Calculated properties

Calculations on an interstitial Fe atom (Fe(i)) in ordered AlSb0.125As0.875 (F-43m, No. 216) (ordered alloy) with DFT-r2SCAN yield a Q_Bader(Fe), q = +2 of 0.61 e, a Q_Bader(Fe), q = +1 of 0.26 e and a Q_Bader(Fe), q = 0 of -0.15 e.